Within r²SCAN, P on Ta's site in amorphous Ta4N (mean over sites) (remark: a learned potential made the glass) is found to have an atoms-in-molecules (AIM) charge on P of -1.48 e, an atomic volume of P from Bader analysis of 19.2 Å3, a magnetic moment of P of 0 μ_B and a distance from P to its nearest neighbor of 2.48 Å.